Computed values

orthorhombic Fe₆TiGe₆ (space group Immm, no. 71) by PBEsol+DMFT → computed bandgap 0.00 eV
In3Al2P5 (space group C2/m), +1.2% biaxial strain in the (001) plane by LDA → D(E) averaged from about 0.2 eV below to about 0.2 eV above E_F 0.477 states/eV per atom
tetragonal In₂CuAgS₄ (space group I-42m, no. 121), shear strain of +1.12% between the [001] and [110] directions by r2SCAN → computed bandgap 0.33 eV
trigonal Pt₂ZrS₂Se₄ (space group P3m1, no. 156) by HSEsol → computed smallest direct gap 1.244 eV
Cu2GeS3 (space group Imm2), +1.5% biaxial strain in the (001) plane, other dimensions held by PBEsol → D(E) averaged from about 0.2 eV below to about 0.2 eV above E_F 0.119 states/eV per atom, E_strain 4.249 meV/atom, half-trace of the in-plane stress tensor (compression negative) 2.585 GPa
monoclinic Hg₉PbMg₂S₆Te₆ (space group Cm, no. 8) by HSE06 (remark: doubtful: it includes the strain energy of another functional's geometry) → E_form -0.35 eV atom⁻¹
YMnTiSn2 (space group I-4m2) by MACE-MPA-0 (machine-learned potential) → elastic modulus C44 33.39 GPa, ν (Hill average) 0.326
rhombohedral KNCO (space group R3m, no. 160) by PBEsol → static dielectric constant κ 4.1
monoclinic Pt₂NbS₄Se₂ (space group C2/m, no. 12), 1.5 GPa by r2SCAN+D3(BJ) → a-axis lattice constant 18.07 Å, lattice parameter b 3.552 Å, unit-cell parameter c 5.493 Å, D_calc 7.249 g/cc, nearest-neighbor distance averaged over all atoms 2.426 Å, shortest Pt–neighbor distance in the first coordination shell 2.366 Å
rock salt NaF (space group Fm-3m, no. 225), (001) in-plane biaxial strain of -0.8% by PBEsol+D3(BJ) → electron band mass 0.56 m0
tetragonal MgBa₂F₆ (space group I4/mmm, no. 139), shear strain of +2.25% between the [001] and [100] directions by HSE06 → computed bandgap 9.08 eV
orthorhombic CsO₂Cl (space group Cmcm, no. 63), (100) in-plane biaxial strain of -3% by r2SCAN → cell volume per atom 22.3 Å³/atom
PbOsF6 (space group R-3m) by SevenNet-0 (machine-learned potential) → cell volume per atom 14.5 Å³/atom
cubic TiHfBiKO₆ (space group F-43m, no. 216) by HSE06 → computed smallest direct gap 2.471 eV
hexagonal GaZr₆P₂ (space group P-62m, no. 189), (0001) in-plane biaxial strain of +1.5% by r2SCAN → D(E) averaged from about 0.2 eV below to about 0.2 eV above E_F 0.295 states/eV per atom, E_strain 6.580 meV/atom, half-trace of the in-plane stress tensor (compression negative) 3.616 GPa
WMo2S5Te (space group P3m1) by r2SCAN+D3(BJ) → Voigt–Reuss–Hill shear modulus 40.32 GPa, Young's modulus (Voigt–Reuss–Hill average) 98.10 GPa, elastic modulus C13 14.81 GPa, elastic modulus C33 50.19 GPa, elastic modulus C44 17.56 GPa, ν (Hill average) 0.216